Computed values

Compound; Space group; Case; Method; Remark; Result
amorphous In-Zn oxide (In:Zn = 1:1); -; "O atom (bonded to 1 In and 3 Zn; 3.15 Å from the defect) at interstitial H (charge +1; as a hydroxyl; nearest metals Zn at 2.5 Å, Zn at 2.5 Å, Zn at 2.5 Å, In at 2.7 Å and In at 2.8 Å)"; HSE06 on r2SCAN geometries; "such values missed their lab check; a learned potential made the glass; includes a lasting rearrangement of the glass"; quadrupole coupling C_Q of ¹⁷O -2.14 MHz
OH-terminated α-cristobalite SiO2(101) bearing 4.9 single Si–OH groups per square nanometer; -; "C atom (in C8H19MoN2S; bonded to 3 H and C; one of 6 alike) of the adsorbed product of the step O-Mo(NtBu)2(NMe2)* + H2S → O-Mo(NtBu)2(SH)* + HNMe2 (earlier: Mo(NtBu)2(NMe2)2 binds at O-H and loses NMe2 as HNMe2), coverage 0.61 per nm²"; r2SCAN ΔSCF on r2SCAN+rVV10 geometries; "not checked against measurements; the product may have lower forms"; "core-level C 1s binding-energy shift (relative to C bonded to 3 H and C in gaseous Mo(NtBu)2(NMe2)2) 0.15 eV; initial-state part of the C 1s shift (relative to C bonded to 3 H and C in gaseous Mo(NtBu)2(NMe2)2) 0.58 eV; final-state (screening) part of the C 1s shift (relative to C bonded to 3 H and C in gaseous Mo(NtBu)2(NMe2)2) -0.43 eV"
conversion of [Cu(H2O)6]²⁺ to [Cu(C6H18N4)(H2O)]²⁺ in water with uptake of one C6H18N4 and loss of 5 H2O; -; ligand, in any protonation state: triethylenetetramine; LC-ωPBE-D3(BJ)/SMD//B3LYP-D4 with no outer waters; "the same calculation in ωB97M-V/SMD missed its lab check; the method's mean absolute error on like measurements is 10.4 log units"; log10 of the binding constant at 25 °C 45.2
clean Ir(111); -; ordered monolayer of the alcohol C12H26O (R-OH → RO* + ½ H2, R = dodecyl), 3.93 molecules per nm², 1 per cell; optB88-vdW on rev-vdW-DF2 geometries; "this kind of calculation missed its lab check; such changes were mostly too negative; noisy by about 0.05 eV"; change in work function on coating -1.23 eV
inverse spinel Zn2SnO4; P4_122; substitutional Re impurity at the Zn site, on the 4a site with 6 O neighbours at a mean 2.13 Å; DD-RSH-CAM; "spin-orbit coupling matters here, and is left out; less sure for a partly filled d or f shell; an unsure finite-size correction; the carriers may be the host's own; a charge may not be stable; the host's gap may be too wide"; "transition level above valence band (+5/+4) 0.40 eV; transition level below conduction band (+5/+4) 4.38 eV"
the gas-phase protolysis W(CH3)6 + CH3OH → W(CH3O)(CH3)5 + CH4; -; -; ωB97X-D3(BJ); -; "W-C distance (reacting bond in the first reactant) 2.13 Å; W-C Mayer bond order (reacting bond in the first reactant) 1.09; Hirshfeld charge on the W in the first reactant 0.64 e; H-O distance (reacting bond in the second reactant) 0.96 Å; H-O Mayer bond order (reacting bond in the second reactant) 0.98"
HfO2; -; recoiling Hf atom, monoclinic baddeleyite structure, axes a < b < c, β = 99°, bonded to 7 O, 192-atom cell at 0 K, kicked about 3° off the line of one of its bonds, away from that neighbour, 16° from pointing at a bonded neighbour, 68° from the c axis, on a line that passes 0.6 Å from the O atom 2.1 Å ahead, one trajectory after a recoil of 61.6 eV; r2SCAN molecular dynamics; -; "time of the highest potential energy 153.9 fs; distance of the struck atom from its site (at the highest potential energy) 4.20 Å; closest Hf-Hf approach in the cell 1.94 Å; closest Hf-O approach in the cell 1.54 Å; closest O-O approach in the cell 1.71 Å"
amorphous In-Zn oxide (In:Zn = 1:2); -; "Zn atom (bonded to 4 O; 3.98 Å from the defect) at an O vacancy (charge +2; the missing O was bonded to 1 In and 3 Zn; nearest metals Zn at 2.0 Å, Zn at 2.1 Å, Zn at 2.5 Å, In at 2.8 Å and In at 2.9 Å)"; r2SCAN; "not checked against measurements; a learned potential made the glass; includes a lasting rearrangement of the glass; without the cell's charged background, about 0.2 eV higher per unit of positive charge; with the core hole its sign may differ"; "initial-state Zn 1s binding-energy shift (relative to its element's mean in the defect-free film) 0.48 eV; initial-state Zn 1s binding-energy shift (relative to the same atom without the defect) 0.03 eV"
wurtzite ZnO; -; complex of a substitutional S impurity at the O site and an O vacancy, charge +1, spin 1/2, about Cs symmetry, nucleus: Zn with 3 O at 1.91 to 1.94 Å, 3.51 Å from the atom with the most spin; PBEsol on HSE06 geometries; this charge is never the stable one; "quadrupole coupling eQVzz/h of ⁶⁷Zn 52.4 MHz; net spin on the atom (in its Voronoi cell) 0.062 electrons"
Ga2O3 (amorphous); -; "O atom (bonded to 3 Ga; 3.55 Å from the defect) at interstitial H (charge -1; as a hydroxyl; nearest metals Ga at 2.4 Å, Ga at 2.5 Å, Ga at 2.6 Å, Ga at 2.6 Å and Ga at 2.9 Å)"; r2SCAN; "not checked against measurements; a learned potential made the glass; metals trap two of the electrons; includes a lasting rearrangement of the glass; without the cell's charged background, about 0.2 eV higher per unit of positive charge; with the core hole its sign may differ"; "initial-state O 1s binding-energy shift (relative to its element's mean in the defect-free film) 0.42 eV; initial-state O 1s binding-energy shift (relative to the same atom without the defect) -0.07 eV"
ZB InP; -; substitutional Cr impurity at the In site, net spin 3 μB at charge 0 and 4 μB at charge -1; HSE06; -; "mass-weighted displacement ΔQ between the charge states (0/-1) 2.59 amu^½ Å; largest displacement of an atom between the charge states (0/-1) 0.14 Å"
amorphous In-Zn oxide (In:Zn = 2:1); -; "Zn atom (bonded to 4 O; 2.44 Å from the defect) at interstitial H (charge +1; as a hydroxyl; nearest metals Zn at 2.4 Å, In at 2.5 Å, Zn at 2.5 Å, In at 2.9 Å and Zn at 3.1 Å)"; r2SCAN; "such values missed their lab check; a learned potential made the glass"; "quadrupole coupling C_Q of ⁶⁷Zn 16.6 MHz; field-gradient asymmetry η 0.42"
alpha-Al2O3; -; complex of a substitutional C impurity at the O site and a substitutional Mg impurity at the Al site, in its lowest form at each charge; HSE06; not checked against measurements; "change in formation energy at a hydrostatic volume change of -1.5% (charge +1, Fermi level at the valence band top) 202 meV; change in formation energy at a hydrostatic volume change of +1.5% (charge +1, Fermi level at the valence band top) -205 meV; change in formation energy at -2% biaxial strain in the (001) plane (charge +1, Fermi level at the valence band top) 645 meV; change in formation energy at +2% biaxial strain in the (001) plane (charge +1, Fermi level at the valence band top) -458 meV; change in formation energy at -1% strain under uniaxial stress along [100] in the most favourable orientation (charge +1, Fermi level at the valence band top) 63 meV; change in formation energy at +1% strain under uniaxial stress along [100] in the most favourable orientation (charge +1, Fermi level at the valence band top) -180 meV"
1.4×10²¹ cm⁻³ Se-doped GaAlAs2 (P-4m2 host, As-site dopant fraction 6.25%); -; ordered alloy, periodic array of neutral dopants, at the undoped r2SCAN lattice, no spin-orbit coupling; LAK on r2SCAN geometries; "not checked against measurements; the sampled k-points may miss some valleys"; Fermi level above the conduction band edge (undoped host with as many electrons in jellium) 0.496 eV
amorphous Ga-Zn oxide (Ga:Zn = 5:1); -; "O atom (neighbours Ga at 1.79 Å (which has 3 O), Ga at 1.82 Å (4 O), Zn at 2.08 Å (5 O); 3.11 Å from the defect) at an O vacancy with one H 2.2 Å away (charge 0; as H on metal; the missing O was bonded to 2 Ga and 1 Zn; the metals nearest to the vacant site are Ga at 1.8 Å, Ga at 2.0 Å, Zn at 2.4 Å, Ga at 3.1 Å and Ga at 3.1 Å)"; r2SCAN; "a learned potential made the glass; this form is never the stable one in HSE06"; "net s spin on the atom (in its PAW sphere) 0.001 electrons; net p spin on the atom (in its PAW sphere) 0.062 electrons"
amorphous Al2O3 on amorphous In3GaZn2O8; -; "O atom (bonded to 1 N at 1.39 Å and 2 Ga at 1.92 to 2.02 Å; bonded to the added N; 1.9 Å into the amorphous In3GaZn2O8 from the interface) at an O vacancy with added NH (charge +6; 0.6 Å into the amorphous In3GaZn2O8 from the interface) in a stack"; HSE06 ΔSCF; "atoms' shifts narrowly missed their lab check; one small model of the interface; includes a wider rearrangement of the stack; an unsure alignment; atoms move off their sites; the passivant doesn't stay bonded at the defect"; core-level O 1s binding-energy shift (relative to the same atom without the defect) 4.16 eV